Computed values

Q: What does r2SCAN meta-GGA give for Rh2In11 [Pm]?
A: The ΔH_f is -0.19 eV/atom.

Q: What does r2SCAN+rVV10 give for CsHgSbS3 [Cmc21]?
A: The ΔH_f is -0.62 eV/atom.

Task: estimate the r2SCAN+rVV10 result for barium mercury selenide (BaHgSe2) [C2/m].
Answer: ΔH_f -1.25 eV/atom

Q: What does r2SCAN meta-GGA give for strontium chromium rhenium oxide double perovskite [I4/m]?
A: The ΔH_f is -2.61 eV/atom.

Task: estimate the r2SCAN meta-GGA result for antiperovskite Lu3InN [Pm-3m].
Answer: ΔH_f -1.14 eV/atom

Task: estimate the HSE06 hybrid DFT result for tetragonal Rb2KInF6.
Answer: ΔH_f -2.85 eV/atom

Measurements on CrO2 (P42/mnm) find a formation enthalpy of -598 kJ/mol (298 K).
Task: estimate the r2SCAN+U result for rutile chromium(IV) oxide.
Answer: ΔH_f -2.08 eV/atom

Q: What does r2SCAN+D4 give for (SCl2)(POCl3) [P21/m]?
A: The ΔH_f is -0.83 eV/atom.

Task: estimate the r2SCAN meta-GGA result for LiAgZn2F6 [Immm].
Answer: ΔH_f -2.39 eV/atom

Task: estimate the r2SCAN meta-GGA result for potassium nickel phosphide (KNi2P2) [C2/m].
Answer: ΔH_f -0.60 eV/atom

Q: What does r2SCAN+rVV10 give for MgBe2Se3 [Cmc21]?
A: The ΔH_f is -1.05 eV/atom.

Task: estimate the r2SCAN meta-GGA result for sodium lithium manganese telluride (NaLiMnTe2) [P3m1].
Answer: ΔH_f -0.96 eV/atom

Q: What does r2SCAN meta-GGA give for Cs2ThI3Cl3 [P31m]?
A: The ΔH_f is -2.04 eV/atom.

Q: What does r2SCAN meta-GGA give for KCu(CO3)F [Pmc21]?
A: The ΔH_f is -1.71 eV/atom.

Q: What does HSE06 hybrid DFT give for rubidium silver tantalum sulfide (Rb2AgTaS4) [Fddd]?
A: The ΔH_f is -1.14 eV/atom.

Q: What does r2SCAN meta-GGA give for KNaV2O6 [C2/c]?
A: The ΔH_f is -2.54 eV/atom.